{"formula": "Cs₂LiAuF₆", "sg": "I4/mmm, no. 139", "case": "shear strain of +6.75% between the [110] and [001] directions", "xc": "DFT-PBEsol", "static relative permittivity": 12.2}
{"formula": "BeCdO₂", "sg": "I-42d, no. 122", "xc": "r2SCAN+D3(BJ)-ATM", "static relative permittivity": 11.4}
{"formula": "β-germanium(IV) nitride", "xc": "DFT (r2SCAN)", "static relative permittivity": 9.3, "measured": "Ge3N4 (phase not stated): static permittivity = 6.5 (film)"}
{"formula": "LaAgOSe", "sg": "P4/nmm, no. 129", "case": "uniaxially strained by -2% along [001]", "xc": "r2SCAN+D3(BJ)-ATM", "static relative permittivity": 20.2}